DFT results

We ran DFT (r2SCAN) on Rb2Ca2SbBi in P4mm (+1.5% uniaxial strain along [100]) and found that its lowest optical phonon frequency at Γ (imaginary shown as negative) is 42.41 1/cm, its mean electronic dielectric constant ε∞ is 5.754 and its long-wavelength index of refraction (isotropic average) is 2.399. When wurtzite GaAs in P63mc (+4.5% shear strain between [0001] and [11-20]) is calculated with bond-order (force field), the lowest optical phonon frequency at Γ (imaginary shown as negative) is 92.77 1/cm. When ScRuCo2C in P4/mmm (+2% biaxial strain in the (001) plane, other dimensions held) is calculated with PET-OMat-S (machine-learned potential), the lowest optical phonon frequency at Γ (imaginary shown as negative) is 143.6 1/cm. We ran PET-OMat-S (machine-learned potential) on Ti2AgAl3 in Cmmm (+0.75% biaxial strain in the (010) plane) and found that its lowest optical phonon frequency at Γ (imaginary shown as negative) is 92.38 1/cm. When AgCuCdSnSeS3 in P1 (+3% biaxial strain in the (010) plane, other dimensions held) is calculated with PET-MAD-S 1.6 (machine-learned potential), the lowest optical phonon frequency at Γ (imaginary shown as negative) is 43.74 1/cm. When MgHg2Zn2Se5 in I-4m2 is calculated with DFT-PBEsol, the lowest optical phonon frequency at Γ (imaginary shown as negative) is 17.68 1/cm. We ran DFT (r2SCAN) on YAgO2 in P63/mmc and found that its lowest optical phonon frequency at Γ (imaginary shown as negative) is 28.95 1/cm, its mean electronic dielectric constant ε∞ is 4.600, its long-wavelength index of refraction (isotropic average) is 2.145 and its ne − no is -0.058. When MoCr7 in I4/mmm (-1% biaxial strain in the (001) plane) is calculated with DFT-PBEsol, the lowest optical phonon frequency at Γ (imaginary shown as negative) is 180.4 1/cm. We ran DFT (r2SCAN) on KOsF6 in R-3 and found that its lowest optical phonon frequency at Γ (imaginary shown as negative) is 80.30 1/cm. We ran DFT-PBEsol on IrAsTe in Pca21 and found that its lowest optical phonon frequency at Γ (imaginary shown as negative) is 102.0 1/cm. When Li2Ba2ZrS5 in C2/m (+0.5% biaxial strain in the (001) plane) is calculated with DFT-PBEsol, the lowest optical phonon frequency at Γ (imaginary shown as negative) is 39.50 1/cm. When W3VC4 in P-6m2 is calculated with DFT-PBEsol, the lowest optical phonon frequency at Γ (imaginary shown as negative) is 109.9 1/cm, the phonon contribution to the basal-plane electrical resistivity at 300 K is 23.17 μΩ cm, the phonon contribution to the c-axis resistivity at 300 K is 90.83 μΩ cm, the electron-phonon mass enhancement parameter λ is 0.342 and the electronic mean free path at T = 300 K is 7.506 nm.